* gas-phase reaction V(OiPr)4 + H2O → V(OH)(OiPr)3 + iPrOH: r2SCAN-D4//PBE0-D3(BJ) (remark: not checked against measurements) reaction enthalpy at 298 K 16.4 kJ/mol
* Rh self-diffusion along the Σ3 (112)[1-10] symmetric tilt grain boundary in fcc Rh: RPBE (remark: the same calculation in r2SCAN missed its lab check) activation energy including any defect formation (along [1-10]) 2.26 eV, activation energy including any defect formation (along [11-1]) 2.06 eV, activation energy in the easiest direction minus the bulk's -1.38 eV